Computed values

Q: What does rev-vdW-DF2 give for N$_{2}$H$_{4}$ adsorbate on a clean TiN(100) substrate (adsorbed without dissociation, 0.86/nm²) (remark: the program warned about an electronic state)?
A: The shortest bond from adsorbate N to surface Ti is 2.43 Å.